First-principles data

Crystal & Space group & System & Functional & Volume [Å³/atom] \\
\hline
Mg2O3Zn & P3m1, no. 156 & under 12 GPa pressure & PBEsol & 10.4 \\
Cu2HgS3SnTe & Cm, no. 8 & - & PET-MAD-S 1.6 (machine-learned potential) & 23.4 \\